## Co at the Ir/TaN coincidence phase boundary, (111) plane of Ir against the N-terminated (0001) plane of WC-type TaN, one impurity atom per 1.02 nm², near-coincidence match of 16:13 surface cells, in-plane rotation 13.9°, misfit accommodated by straining TaN 2.7% and 2.7%
DFT (r2SCAN) results
remark: not checked against measurements; an idealized interface, with no sites tried inside the TaN; the fracture surfaces are metastable
surface segregation energy E_seg^surf relative to substitution in bulk Ir, solute on the TaN fracture surface (negative if bound): -0.07 eV

## cobalt at the coincidence-lattice interface between the (111) face of Ir and the (0001) face of Ti, 1.02 nm² of interface per solute atom, supercell with 16:13 surface cells, rotation angle 13.9°, in-plane strains in Ti of 2.7% and 2.7%
DFT (r2SCAN) results
remark: not checked against measurements; an idealized interface, with no sites tried inside the Ti; the interface's composition is only metastable; a lower structure may exist; the conductor would break within itself first
E(solute on Ti fracture surface) − E(substitutional solute in bulk Ir): 0.12 eV